Computed values

formula & symmetry & case & expt. & theory & remark & result \\
\hline
La3Pt2Ge4 & C2/m, No. 12 & - & - & HSE & - & ΔHf -1.15 eV atom⁻¹ \\
Hf3MoRu2 & - & (110)-oriented slab, about 11 Å thick & - & GGA-PBEsol & - & a 4.550 Å; length of lattice vector b 9.798 Å; mean nearest-neighbor separation 2.733 Å; vertical height h between the lowest and highest atoms 9.100 Å \\
MgS2C2O6F6 & R-3, No. 148 & nanosheet, 1 layer & - & rVV10 & - & ΔHf -1.68 eV atom⁻¹ \\
Sn6GeSi5 & Pm, No. 6 & - & - & HSE12 & - & mean density of states in a window of roughly ±0.4 eV centred on EF 0.018 states/eV per atom \\
LaIr2Ga2 & P4/nmm, No. 129 & v_Ir× (4-fold site), 30-atom cell, from the pure elements & - & PET-MAD-S 1.6 (machine-learned potential) & - & formation enthalpy 1.10 eV \\
ZrAgAl & Cmcm, No. 63 & (110) face, 9.1 Å film & - & r²SCAN+SOC & - & mean density of states in a window of roughly ±0.2 eV centred on EF 0.717 states/eV per atom \\
rhombohedral In2O3 & - & - & optical gap = 3.7 eV (corundum (α)) & mBJ & - & computed widest DOS gap near the Fermi level EF 3.179 eV; computed HOMO-LUMO gap 3.179 eV \\
La2Pt4InSi3 & C222, No. 21 & - & - & HSE & - & mean density of states in a window of roughly ±0.4 eV centred on EF 0.407 states/eV per atom \\
Cu2FeAlO4 & P-3m1, No. 164 & (10-10) face, 12.2 Å film & - & r²SCAN & - & mean nearest-neighbor separation 1.856 Å; vertical distance between the film's topmost and bottommost nuclei 12.08 Å; minimum nearest-neighbour distance 1.811 Å \\
SrAc2S2H4 & I4/mmm, No. 139 & (100) face, 6.2 Å film & - & vdW-DF-cx & - & ionization potential 3.69 eV \\
Mg7TiH16 & Fm-3m, No. 225 & v_Mg× (site 2 of 2), 24-atom cell & - & LAK & - & mean density of states in a window of roughly ±0.4 eV centred on EF 0.111 states/eV per atom; total magnetic moment per cell 0.666 μ_B; largest local spin magnetic moment μ_spin 0.528 μ_B \\
Ba2Y2O5 & C2/m, No. 12 & (010) face, 8.5 Å film & - & HSE & - & computed direct band gap 3.482 eV \\
YAgAl & P-62m, No. 189 & - & - & GGA-PBEsol & - & bulk elastic modulus 87 GPa \\
MoRuNi & - & (010)-oriented slab, about 8 Å thick (on the ordered crystal's own axes), with Cu for the outermost Ni & - & HSE & - & computed band-gap energy 0.00 eV \\
Hf4CN2 & I-4m2, No. 119 & Cl_N (site 1 of 2), 1 in 10 & - & revTPSS & doubtful: it includes the strain energy of another functional's geometry & ΔE_sub 3.57 eV \\
LiZrRhSn & F-43m & neutral Rh vacancy, 32-atom cell & - & r²SCAN+D3(BJ) & - & total magnetic moment per cell 1 μ_B; largest local spin magnetic moment μ_spin 0.069 μ_B \\
Ag12Ga3Sn & P4/mmm, No. 123 & Pb_Ga (site 2 of 2), 1 in 6 & - & r²SCAN & doubtful & ΔE_sub 0.46 eV \\
CaCuAs & P-6m2 & - & - & r²SCAN+rVV10 & - & mean density of states in a window of roughly ±0.2 eV centred on EF 0.240 states/eV per atom; mean Fermi velocity ⟨vF⟩ 4.083 10⁵ m/s \\
HfPtPd2 & Cmcm, No. 63 & - & - & r²SCAN+SOC & doubtful: it includes the strain energy of another functional's geometry & ΔHf -0.96 eV atom⁻¹ \\
Mg6Pd2Zn & P-3m1, No. 164 & - & - & GGA-PBEsol & - & C33 125.9 GPa; C44 21.58 GPa; Poisson's ratio (Voigt–Reuss–Hill average) 0.312; longitudinal acoustic velocity (polycrystalline average) 4.785 km/s; transverse acoustic velocity vT in polycrystalline form 2.500 km/s; ΘD (elastic) 320.1 K \\
Y3ScAl4 & P4/mmm & Zn substituting for Al (8-fold site), 1 in 16 & - & GGA-PBEsol & - & ΔE_sub 0.03 eV \\
Sr3ZnPtO6 & R-3c, No. 167 & Cd_Zn, 1 in 4 & - & r²SCAN & - & a 9.613 Å; c-axis lattice parameter 11.36 Å; avg. dopant–NN distance (6 neighbors) 2.319 Å; relative change in volume per atom 1.240 % \\
La2ZnIn & P4/mmm, No. 123 & (110) face, 10.6 Å film & - & r²SCAN & - & mean nearest-neighbor separation 3.232 Å; vertical distance between the film's topmost and bottommost nuclei 8.334 Å; minimum nearest-neighbour distance 3.123 Å \\
YRe4Si2 & P42/mnm, No. 136 & - & - & r²SCAN & - & a 7.354 Å; c-axis lattice parameter 4.131 Å \\
Ge2Si & C2 & neutral Ge vacancy (site 2 of 4), 24-atom cell & - & r²SCAN & - & average displacement of first-nearest-neighbor atoms away from the defect site 0.210 Å; maximum atomic displacement in the host lattice 0.887 Å \\
Ba2PdGe & R3m & (11-20) surface, 9.0 Å film & - & GGA-PBEsol & - & γ_surf 0.61 J/m^2 \\
Cu2SiSe3 & Imm2, No. 44 & Ar_i×, 30-atom cell & - & MS0 & - & mean density of states in a window of roughly ±0.4 eV centred on EF 0.089 states/eV per atom \\
Hf4Ru7Si6 & Im-3m, No. 229 & v_Ru× (6-fold site), 34-atom cell, from the pure elements & - & vdW-DF2 & - & formation enthalpy 3.64 eV \\
KMnF3 & Pnma & Cd substituting for Mn, 1 in 8 & - & HSE & not the ground state & a 5.966 Å; length of lattice vector b 8.459 Å; c-axis lattice parameter 5.976 Å; avg. dopant–NN distance (6 neighbors) 2.211 Å; relative change in volume per atom 1.393 % \\
orthorhombic BaSi2 & - & - & band gap = 1.3 eV (orthorhombic BaSi2 type, 300 K, indirect) & HSE & - & computed widest DOS gap near the Fermi level EF 1.257 eV; computed HOMO-LUMO gap 1.257 eV \\
RuCo2Cu & I-4m2, No. 119 & (100) face, 3.5 Å film & - & r²SCAN & - & γ_surf 2.32 J/m^2 \\
Mo8CP3 & P422 & - & - & PET-OMat-S (machine-learned potential) & - & transverse acoustic velocity vT in polycrystalline form 2.679 km/s; ΘD (elastic) 376.0 K \\